wurtzite Al₀.₇₅Sc₀.₂₅N:O with 6.25% anion-site substitution and 2.08% of cation sites vacant for charge compensation, (0001) film, -1% biaxial strain, one Al₃₅Sc₁₂N₄₅O₃ SQS, single-domain
functional: DFT-LDA
remark: the same calculation in r2SCAN+rVV10 missed its lab check
piezoelectric modulus d33,f of a laterally clamped film along the surface normal: 7.65 pm/V

the reaction Ti(N(CH3)2)2Cp(NH)* → Ti(HN(CH3)2)(N(CH3)2)CpN* on N/Ti-terminated TiN(100)
functional: rev-vdW-DF2
remark: this method puts whole depositions too far uphill
reaction energy at infinite separation of the adsorbed species: 1.10 eV

gaseous SiCl(NCO), name: chloro(isocyanato)silicon
functional: CCSD(T)//ωB97X-D3(BJ)
remark: not checked against measurements
ionisation energy (vertical): 9.88 eV
IE_ad: 9.37 eV
EA_v: 0.93 eV
EA_adiab: 1.22 eV
vertical detachment energy of the anion: 1.47 eV

amorphous SiO₂ slab bearing 4.1 OH per square nanometer of surface, band of the Si-O stretch of O bonded to two Si (mixed with the O-Si stretch of SiH3 bonded to O; one mode per cell) at the reacting site after the step O-H* + SiH3(NiPr2) → O-SiH3* + HNiPr2, A_cell = 1.5 nm²
functional: r2SCAN+rVV10
remark: such values missed their lab check in r2SCAN+rVV10; one small patch, and a learned potential made the glass; the product may have lower forms
harmonic frequency ω: 1121 cm^-1
harmonic freq. (deuterated, H → D): 1111 cm^-1